| Crystal | Space group | Theory | Remark | Hole effective mass m$_{h}$* harmonically averaged over directions [m0] |
|---|---|---|---|---|
| trigonal Pb2 S1 Se1 | P3m1, no. 156 | PBEsol+U | - | 0.239 |
| monoclinic C5 Si3 | Cm, no. 8 | rev-vdW-DF2 | doubtful | 0.566 |
| Li3Cl2Br | P-6m2 | DFT (PBEsol) | - | 0.819 |
| tetragonal Mg2 N4 Si1 Sn1 | I$\bar{4}$, no. 82 | TASK | - | 1.217 |